| Formula | Symmetry | Theory | Result |
|---|---|---|---|
| SrIn2UBr8 | P-1 | r²SCAN+U | nearest neighbours (U–Br) 2.73 Å; nearest neighbours (In–Br) 3.00 Å; nearest neighbours (Sr–Br) 3.00 Å |
| C$_{14}$H$_{22}$Cu$_{3}$O$_{16}$S$_{2}$ | P$\bar{1}$, triclinic | DFT-HSE06 | theoretical least direct gap 3.75 eV |
| Mg$_{8}$Sn$_{3}$Ge | Pm$\bar{3}$m, cubic | r²SCAN shifted to the HSE06 gap+SOC | refractive index at long wavelengths 3.95; electronic permittivity 15.6; refractive index at 589 nm 5.68; onset of direct absorption at 1 per μm 1.47 eV; theoretical onset above band gap 1.24 eV; onset of direct absorption at 10 per μm 2.07 eV |
| Pd$_{4}$AuS | C2/c, monoclinic | DFT-r2SCAN | volume 16.0 Å³/atom |